AgNO₃ (silver nitrate) in R3̄c, No. 167, under +1.5% shear between [0001] and [112̄0]
functional: r2SCAN
nearest-neighbor distance averaged over all atoms: 1.491 Å
shortest O nearest-neighbour distance: 1.256 Å
largest O–ligand distance in the first coordination shell: 1.257 Å

intermetallic Ca₂AgPt₃ in R3̄m, No. 166
functional: PBEsol
volume per atom: 19 Å³ per atom

PtTeSe in P3m1, No. 156
functional: MACE-MPA-0 (machine-learned potential)
highest phonon frequency at q = 0 for the cell used in the calculation: 175.4 1/cm

intermetallic FeCo₃Mn₄ in Im3̄m, No. 229
functional: r2SCAN
remark: doubtful
softest optical mode frequency at q = 0 (negative if unstable): 164.0 1/cm

SnZrSiGeO7 in P1
functional: TASK
remark: doubtful
direction-averaged hole mass mh (harmonic mean): 2.215 m_0

AuSi in Immm
functional: HSE06
remark: without LO-TO splitting
maximum zone-center phonon frequency (no LO-TO splitting): 421 1/cm

Al₂Mg₂Te₄Se in P3̄m1, No. 164, +1% axial strain along [11̄00] at fixed cross-section
functional: HSE06+D3
remark: doubtful: the run may have ended in a false, metastable or unconverged electronic or spin state
softest optical mode frequency at q = 0 (negative if unstable): 25.33 1/cm

Mg₂NCl (magnesium nitride chloride) in R3̄m, No. 166
functional: PBEsol
softest optical mode frequency at q = 0 (negative if unstable): 92.54 1/cm
κl,avg (300 K): 10.04 W m⁻¹ K⁻¹
κL perpendicular to c at 300 K: 12.49 W m⁻¹ K⁻¹
κL,c(300 K): 5.142 W m⁻¹ K⁻¹
direction-averaged lattice contribution to the thermal conductivity at 300 K with every element isotopically pure: 10.49 W m⁻¹ K⁻¹

Ni₃SnN (nickel tin nitride) in Pm3̄m, No. 221, (111) plane strained biaxially by -3%
functional: HSE06
calculated band-gap energy: 0.0 eV

intermetallic K₂AuBi in Cmcm, No. 63
functional: HSE06
volume per atom: 36 Å³ per atom

ordered SnSe₀.₇₅Te₀.₂₅ in R3̄m, No. 166, (0001) plane strained biaxially by -0.75%
functional: HSE06
calculated band-gap energy: 0.0 eV

intermetallic W₃IrPt₂ in P4/mmm, No. 123, lattice parameters set to Nb₃IrPt₂ values
functional: rev-vdW-DF2
density of electronic states g(E) within roughly 0.2 eV on either side of the Fermi level: 0.783 states/eV per atom

Mg₃Cd₂HgS₆ (magnesium cadmium mercury sulfide) in P3m1, No. 156
functional: PBEsol
softest optical mode frequency at q = 0 (negative if unstable): 24.66 1/cm

Sr₃Li₃P₂Sb in P6̄2m, No. 189
functional: evGW0@r2SCAN
calculated band-gap energy: 2.2 eV

intermetallic Ca₂HgPb in Fm3̄m, No. 225
functional: r2SCAN
theoretical density: 7.130 g/cc
nearest-neighbor distance averaged over all atoms: 3.329 Å
cell parameter a: 7.689 Å
mean distance between the lead site and the 8 closest atoms: 3.329 Å

Cd2ZnS2Te in P3m1
functional: BEEF-vdW
softest optical mode frequency at q = 0 (negative if unstable): 30.33 1/cm

Mg2SeTe in P3m1, -0.5% biaxial strain in the (0001) plane
functional: r2SCAN
E_strain: 0.355 meV atom⁻¹
mean biaxial stress (tension positive): -0.378 GPa

Ta₂Se (tantalum selenide) in P4/nmm, No. 129
functional: LDA
density of electronic states g(E) within roughly 0.2 eV on either side of the Fermi level: 0.658 states/eV per atom

Ti3ZnAl3Si2 in P-62m
functional: PBEsol
remark: doubtful
phonon-limited basal-plane resistivity at 300 K: 131.7 μΩ-cm
phonon-induced electrical resistivity in the c direction at 300 K: 128.8 μΩ-cm
EPC constant λ: 0.465
electron mean free path at 300 K: 2.840 nm

ScNi₂B₂ (scandium nickel boride) in C2/c, No. 15
functional: PBEsol
softest optical mode frequency at q = 0 (negative if unstable): 109.3 1/cm
EPC constant λ: 0.852
electron mean free path at 300 K: 1.839 nm

NaLaScNbO6 in R3
functional: r2SCAN
theoretical density: 4.858 g/cc
nearest-neighbor distance averaged over all atoms: 2.073 Å
cell parameter a: 5.501 Å
c-axis lattice parameter: 15.48 Å
average bond length from La to its 6 closest atoms: 2.437 Å
average bond length from Sc to its 6 closest atoms: 2.127 Å

intermetallic BaZnCd₃ in I4mm, No. 107
functional: r2SCAN+SOC
heat of formation: -0.3 eV per atom

Cs₂CaCd₂Te₄ (cesium calcium cadmium telluride) in C2/m, No. 12
functional: r2SCAN
softest optical mode frequency at q = 0 (negative if unstable): 40.28 1/cm
mean electronic dielectric constant ε∞: 5.298
directionally averaged long-wavelength refractive index: 2.302

Ta₆CN₅ in R32, No. 155
functional: PBEsol
calculated band-gap energy: 0.0 eV